First-principles data

| formula | symmetry | functional | result | experiment |
|---|---|---|---|---|
| beta-hafnium molybdate | C2/c, #15 | DFT (r2SCAN) | distance to the next valence band 0.00 eV | - |
| NbPdRhRu | Pmmm, #47 | DFT (r2SCAN) | bulk modulus 261 GPa | - |
| Ce3ClGa4 | I4/mcm, #140 | DFT (r2SCAN) | quadrupole coupling size (Cl) 2.74 MHz; highest NQR line (Cl) 1.37 MHz | - |
| In2TcTh6 | P-62m, #189 | DFT (r2SCAN) | states at Fermi level with spin-orbit coupling 0.82 per eV per atom | - |
| Br4I2K2Zr | C2/m, #12 | r2SCAN+rVV10 | quadrupole coupling size (Zr) 15.8 MHz; highest NQR line (Zr) 4.72 MHz; field gradient Vzz (I) 19.3 ×10²¹ V/m²; field gradient's asymmetry (I) 0.07; quadrupole coupling size (I) 321 MHz; highest NQR line (I) 96.3 MHz | - |
| Cl6CsRb2V | P21/m, #11 | r2SCAN+U+rVV10 | Curie Weiss temperature -0.97 K | - |
| LaF3 | Pmmn | r2SCAN shifted to the HSE06 gap | refractive index at long wavelengths 1.64; electronic permittivity 2.70; refractive index at 589 nm 1.65; birefringence at long wavelengths 0.023; birefringence at 589 nm 0.024; Abbe number 96 | LaF3 (P-3c1): refractive index 1.592 (single crystal, at 1064 nm, 300 K) |
| As2CaO6Pb2 | C2/m, #12 | DFT (r2SCAN) | distance to the next valence band 0.34 eV | - |
| AuCaMg | I4/mmm, #139 | DFT (r2SCAN) | volume 23.9 Å³/atom | - |
| GeLa6P2Te3 | C2/m, #12 | r2SCAN+rVV10 | absorption of a small sphere in water (400 to 700 nm) 10 μm²/μm³; absorption of a small sphere in water (700 to 1350 nm) 9.8 μm²/μm³ | - |
| Ba2CuGa6Rh | R-3m, #166 | DFT (r2SCAN) | resistivity times mean free path along worst axis 26.6 ×10⁻¹⁶ Ω m² | - |
| Ge3Rh4Y4 | C2/c, #15 | DFT (r2SCAN) | plasma frequency 1.85 eV; rms Fermi velocity 2.47 ×10⁵ m/s; resistivity times mean free path 38.3 ×10⁻¹⁶ Ω m²; lowest plasma frequency 1.54 eV; highest plasma frequency 2.15 eV; resistivity times mean free path along best axis 30.6 ×10⁻¹⁶ Ω m² | - |